Simulation summary

Formula  Symmetry  System  Functional  Remark  Result
BeSiSb2  I-42d  -  DFT-PBEsol  -  volume per atom 24.3 A^3/atom
B10N8AsP  C222  -  DFT-r2SCAN  -  B5N4P–B5N4As mixing energy (I-4m2 endmembers as reference) 1.088 meV atom⁻¹
C40 NbSi2  P6422  -  DFT (LDA)  -  mean density of states in a window of roughly ±0.2 eV centred on E_F 0.380 states/eV per atom
RbVBr3  -  slab model of the (10-10) surface, roughly 13 Å in thickness, outermost Rb sites occupied by Cs  DFT-PBEsol  -  nearest-neighbor distance averaged over all atoms 2.794 Å; distance between the outermost atomic planes 10.48 Å; distance from a substituted site to the nearest host atom in the film 3.521 Å
BaTe  Pm-3m  arsenic on the tellurium site (As_Te), 1/16 substitution  DFT-r2SCAN  doubtful: the moment doesn't fit the electron count, so bands are partly filled on this k-mesh  calculated max. energy gap near E_F 0.995 eV; calculated occupied-unoccupied gap 0.000 eV
MgCd2ZnO4  Cm  indium on the magnesium site (In_Mg) (site 1 of 2), 1/4 substitution  DFT-r2SCAN  -  length of lattice vector a 12.51 Å; unit cell dimension b 3.423 Å; length of lattice vector c 12.01 Å; mean distance between the dopant and its 4 nearest neighbours 2.087 Å; relative change in mean atomic volume 2.030 %
MnCo2Se6  C2/m  -  DFT (LDA)  -  mean density of states in a window of roughly ±0.2 eV centred on E_F 0.480 states/eV per atom; spin polarisation of the electronic states near the Fermi level -4.13 %; largest atomic spin magnetic moment 2.990 μ_B
ordered Mg2In2.5Ga0.5  P4/mmm  (101) surface plane, film thickness 12.8 Å  DFT-r2SCAN  doubtful: the cells may differ in a second way, such as a distortion that only some of them made, so their differences needn't come from the stated change  E_vac − E_F 3.76 eV
PuSi  Pnma  germanium on the silicon site (Ge_Si), doped with 25% germanium  rMS-RPBEl  -  mean density of states in a window of roughly ±0.4 eV centred on E_F 2.588 states/eV per atom; spin polarisation of the electronic states near the Fermi level 88.80 %; total magnetic moment per cell 23.7 μ_B; largest atomic spin magnetic moment 5.412 μ_B
NiTl2OsO6  Fm-3m  gallium on the nickel site (Ga_Ni), 1/4 substitution  r²SCAN+rVV10  not the ground state  energy of substitution -1.79 eV
WPd12  Im-3  cobalt on the palladium site (Co_Pd), 1/24 substitution  DFT-r2SCAN  -  mean density of states in a window of roughly ±0.4 eV centred on E_F 0.920 states/eV per atom; spin polarisation of the electronic states near the Fermi level -7.22 %; total magnetic moment per cell 2.94 μ_B; largest atomic spin magnetic moment 2.325 μ_B
UNi2Sn  Fm-3m  (110) surface plane, film thickness 4.5 Å  DFT (LDA)  -  mean density of states in a window of roughly ±0.2 eV centred on E_F 2.071 states/eV per atom; spin polarisation of the electronic states near the Fermi level 57.41 %; largest atomic spin magnetic moment 1.525 μ_B